First-principles data

compound; symmetry; system; method; remark; result
BN; Fmm2; -; LDA; -; lowest optical phonon at the zone centre (negative if imaginary) 755.0 cm⁻¹
CsCl-type TiRu; -; -; r²SCAN+SOC; -; bulk modulus 229 GPa
CeNi2SiGe; I4mm; shear strain of +1.12% between the [001] and [110] directions; PBE; -; "energy relative to the unstrained cell 0.316 meV/atom; shear stress 0.595 GPa"
SiGe; R-3m; -; LDA; -; "elastic constant C33 178.0 GPa; elastic constant C44 52.09 GPa"
Ti4MoN5; R-3m; -2% biaxial strain in the (0001) plane; PBE; doubtful; "density of states within about 0.2 eV of the Fermi level 0.398 states/eV per atom; energy relative to the unstrained cell 12.89 meV/atom"
InAl3O6; Cm; -; PBEsol; -; hole mass (harmonic mean over directions) 2.801 m_e
La2YScO6; Amm2; at a pressure of 5 GPa; HSE06; -; computed band gap 4.88 eV
Hf3Ti2Ga3; P6_3/mcm; +0.8% (0001) biaxial strain; r2SCAN; doubtful; "density of states within about 0.4 eV of the Fermi level 0.655 states/eV per atom; spin polarisation near the Fermi level -9.63 %"